Calculated properties

Q: What does PBE0@PBE give for neutral Ge on the Sn site in C4 Ge1 Si2 Sn1 (space group Pm) (32-atom cell)?
A: The calculated max. energy gap near E_F is 2.556 eV and the calculated ε(lowest unoccupied) − ε(highest occupied) is 2.556 eV.

Task: estimate the PBE+D3(BJ) result for neutral interstitial H in Nb1 S3 Se1 W1 (space group P3m1) (24-atom cell).
Answer: greatest distance moved by any host atom 0.040 Å

Task: estimate the PBEsol result for As2 In4 P1 Sb1 (space group Pmm2).
Answer: compression modulus 54 GPa

Task: estimate the PBEsol result for Ge3 N4 O2 Si1 (space group P1).
Answer: electron band mass 0.38 m_0